First-principles data

Within r2SCAN+rVV10, a substrate-free ZrO2 film 8 cation layers thick, cut parallel to the (112) plane of the tetragonal P42/nmc crystal (indexed on a 3.6 × 3.6 × 5.2 Å cell, with 3 × (O added as a peroxide) on each face per 37 Å² cell) (remark: not checked against measurements; the bare film is only metastable) is found to have a ΔE_rxn for bare film + O2 → surface peroxide, per O added (negative if exothermic) of 0.247 eV and an IP − IP_bare (each from the bulk valence band edge and averaged over both faces) of 1.62 eV.